Computed values

[r2SCAN+rVV10] Si2O3Br2 in Ccc2: energy of formation = -2.24 eV per atom
[r2SCAN] V2O2(OH)3 in Cm: energy of formation = -1.94 eV per atom
[r2SCAN+U] Cr3Th2O13 in R32: energy of formation = -2.38 eV per atom
[PBE] Y2ReIr3B4 in C2: energy of formation = -0.64 eV per atom
[r2SCAN] NbMnNiBe3 in R3m: energy of formation = -0.28 eV per atom
[r2SCAN+rVV10] cobalt(III) fluoride in Imma: energy of formation = -2.13 eV per atom [measured: CoF3 (R-3c): formation enthalpy = -185 kcal/mol (298 K)]
[PBEsol] La3SmAl2 in Pmc21: energy of formation = -0.24 eV per atom
[r2SCAN] Li10Zn2O7 in Amm2: energy of formation = -1.85 eV per atom
[r2SCAN] Zr2BeB3 in P-6m2: energy of formation = -0.83 eV per atom
[r2SCAN] Sr5P4 in Cmce: energy of formation = -1.28 eV per atom
[r2SCAN+rVV10] Zn3CrS4 in I222: energy of formation = -0.85 eV per atom
[PBEsol] vanadium monoantimonide in Pnma: energy of formation = -0.11 eV per atom
[r2SCAN+rVV10] CdSnSeBr2 in Pnma: energy of formation = -0.78 eV per atom
[r2SCAN] Zr3Ni4Sb2As2 in I-42m: energy of formation = -0.74 eV per atom
[r2SCAN] BaFeH8 in P4/nmm: energy of formation = -0.24 eV per atom
[PBE0] dilithium metasilicate in Cmc21: energy of formation = -2.64 eV per atom [measured: formation enthalpy = -1648.1 kJ/mol (298 K)]
[PBE] K6O(O2)2 in C2/m: energy of formation = -1.03 eV per atom
[r2SCAN] Mg3Sc2Si3O12 in I-42d: energy of formation = -3.24 eV per atom
[r2SCAN] NiBeB in Pnma: energy of formation = -0.15 eV per atom
[r2SCAN] Cs6PtI in Fm-3m: energy of formation = -0.41 eV per atom
[r2SCAN] MgAu2O4 in I41, spin-restricted: energy of formation = -0.97 eV per atom
[r2SCAN+rVV10] RbKPb2S3 in P-1: energy of formation = -0.96 eV per atom
[r2SCAN] MgNbO3 in R32: energy of formation = -2.82 eV per atom
[r2SCANh] Ra2BaWO6 in Fm-3m: energy of formation = -2.81 eV per atom